crystal & space group & case & method & work function [eV] \\
\hline
(010)-oriented ordered Co$_2$Hf$_{0.5}$Zr$_{0.5}$Si$_2$ surface & C2/m & t$_{film}$ = 3.7 Å & r2SCAN & 4.71 \\